DFT results

## In3Ga3P5As (space group P3m1), +1.5% shear strain between [1-100] and [0001]
PBE results
energy relative to the unstrained cell: 0.529 meV/atom
shear stress: 0.469 GPa

## ordered Sb2S1.5Te1.5 (space group C2/m), +1.2% uniaxial strain along [001]
LDA results
energy relative to the unstrained cell: 0.725 meV/atom
uniaxial stress, positive in tension: 0.682 GPa

## W8SiCN6 (space group Fmm2), -3% uniaxial strain along [100]
PET-MAD-S 1.6 (machine-learned potential) results
energy relative to the unstrained cell: 13.49 meV/atom
uniaxial stress, positive in tension: -13.55 GPa

## Ba4MgZnAs4 (space group I222), -1.5% biaxial strain in the (001) plane
PBE results
energy relative to the unstrained cell: 3.532 meV/atom
mean in-plane stress, positive in tension: -1.183 GPa

## Sn2Si3C5 (space group Cm), +2.4% uniaxial strain along [010], other dimensions held
PBE results
energy relative to the unstrained cell: 7.776 meV/atom
uniaxial stress, positive in tension: 8.282 GPa

## HfZrTiSiO8 (space group I-4m2), +2% biaxial strain in the (110) plane
MACE-MPA-0 (machine-learned potential) results
energy relative to the unstrained cell: 8.073 meV/atom
mean in-plane stress, positive in tension: 5.408 GPa

## ScHS2 (space group Cmc2_1), +1.5% biaxial strain in the (010) plane
PBE+D3(BJ) results
energy relative to the unstrained cell: 2.875 meV/atom
mean in-plane stress, positive in tension: 1.651 GPa

## Cu3VSeS3 (space group R3m), +1.5% biaxial strain in the (0001) plane
SevenNet-l3i5 (machine-learned potential) results
energy relative to the unstrained cell: 1.741 meV/atom
mean in-plane stress, positive in tension: 0.905 GPa

## Cd2ZnSeTe2 (space group Imm2), +2% biaxial strain in the (100) plane
PBE results
energy relative to the unstrained cell: 5.582 meV/atom
mean in-plane stress, positive in tension: 1.401 GPa

## InGa2PAs2 (space group P3m1), -1.2% uniaxial strain along [1-100]
GFN1-xTB (tight binding) results
energy relative to the unstrained cell: 0.795 meV/atom
uniaxial stress, positive in tension: -0.886 GPa

## HfSnS4 (space group P2/m), +3% biaxial strain in the (100) plane
SevenNet-l3i5+D3(BJ) (machine-learned potential) results
energy relative to the unstrained cell: 16.39 meV/atom
mean in-plane stress, positive in tension: 3.779 GPa

## ordered Ga0.5Al0.5Sb (space group P3m1), -4.5% biaxial strain in the (11-20) plane, other dimensions held
PBE results
energy relative to the unstrained cell: 49.49 meV/atom
mean in-plane stress, positive in tension: -6.308 GPa

## Na2ScBiSb (space group P4/nmm), +2.4% biaxial strain in the (001) plane
PBEsol results
remark: doubtful
energy relative to the unstrained cell: 9.310 meV/atom

## RuNiCu2 (space group Cm), +2% biaxial strain in the (100) plane, other dimensions held
PET-OMat-S (machine-learned potential) results
energy relative to the unstrained cell: 12.39 meV/atom
mean in-plane stress, positive in tension: 7.578 GPa

## ZnHgSSe (space group R3m), +1% biaxial strain in the (0001) plane
PET-OMAD-S+D3(BJ) (machine-learned potential) results
energy relative to the unstrained cell: 1.529 meV/atom
mean in-plane stress, positive in tension: 1.048 GPa

## Ga5P2As2Sb (space group I-4m2), +3.6% biaxial strain in the (001) plane
GFN1-xTB (tight binding) results
energy relative to the unstrained cell: 15.74 meV/atom
mean in-plane stress, positive in tension: 2.738 GPa

## InGaSeTe (space group P-3m1), -1% biaxial strain in the (0001) plane
r2SCAN+rVV10 results
energy relative to the unstrained cell: 1.711 meV/atom
mean in-plane stress, positive in tension: -0.873 GPa

## Cu3Au-type NiPt3, -1.2% biaxial strain in the (110) plane
MEAM (force field) results
energy relative to the unstrained cell: 4.347 meV/atom
mean in-plane stress, positive in tension: -4.128 GPa

## Na2HgO2 (space group I4/mmm), +2.4% biaxial strain in the (001) plane
LDA results
energy relative to the unstrained cell: 5.736 meV/atom
mean in-plane stress, positive in tension: 2.541 GPa

## Sn2GeC (space group P-4m2), +1% biaxial strain in the (001) plane
r2SCAN results
energy relative to the unstrained cell: 1.723 meV/atom
mean in-plane stress, positive in tension: 1.350 GPa

## Ca2Br3Cl (space group Pm), +1.2% uniaxial strain along [001]
r2SCAN results
energy relative to the unstrained cell: 0.266 meV/atom
uniaxial stress, positive in tension: 0.236 GPa

## In8TeSSe6 (space group Cm), +1.6% biaxial strain in the (100) plane
PET-MAD-S 1.6+D3(BJ) (machine-learned potential) results
energy relative to the unstrained cell: 3.845 meV/atom
mean in-plane stress, positive in tension: 1.242 GPa

## ordered Hf0.25Zr0.75O2 (space group Amm2), +5.4% shear strain between [001] and [010]
PBEsol results
energy relative to the unstrained cell: 3.214 meV/atom
shear stress: 1.624 GPa

## SnSb2Se2Te2, ultrathin sheet, +3.2% uniaxial strain along a shortest lattice vector, other dimensions held
PBE results
energy relative to the unstrained cell: 4.999 meV/atom
uniaxial stress, positive in tension: 2.269 N/m

## ferroelectric lithium tantalate, +3.6% biaxial strain in the (0001) plane, other dimensions held
PBE results
energy relative to the unstrained cell: 19.33 meV/atom
mean in-plane stress, positive in tension: 7.335 GPa

## Cu3Se2 (space group P-421m), +2.25% biaxial strain in the (001) plane
PET-OMat-S (machine-learned potential) results
energy relative to the unstrained cell: 4.925 meV/atom
mean in-plane stress, positive in tension: 1.941 GPa

## wurtzite indium phosphide (space group P6_3mc), -1% biaxial strain in the (11-20) plane
Vashishta (force field) results
energy relative to the unstrained cell: 1.888 meV/atom
mean in-plane stress, positive in tension: -1.097 GPa

## Ba2LaNbO6 (space group C2/m), -0.75% biaxial strain in the (010) plane
PET-OMat-S (machine-learned potential) results
energy relative to the unstrained cell: 1.248 meV/atom
mean in-plane stress, positive in tension: -1.630 GPa

## FeNiB2 (space group Amm2), +1.2% uniaxial strain along [010]
PET-OMat-S (machine-learned potential) results
energy relative to the unstrained cell: 0.946 meV/atom
uniaxial stress, positive in tension: 3.096 GPa

## Zr2Mo5CrN8 (space group P2/m), +2.4% biaxial strain in the (001) plane
PET-OMat-S (machine-learned potential) results
energy relative to the unstrained cell: 15.58 meV/atom
mean in-plane stress, positive in tension: 9.466 GPa

## cadmium indium selenide (CdIn2Se4) (space group P-42m), -1.2% uniaxial strain along [100]
PBEsol results
energy relative to the unstrained cell: 0.320 meV/atom
uniaxial stress, positive in tension: -0.284 GPa

## AgPt3Au2 (space group C2), -0.8% biaxial strain in the (001) plane
SevenNet-0 (machine-learned potential) results
energy relative to the unstrained cell: 1.408 meV/atom
mean in-plane stress, positive in tension: -1.701 GPa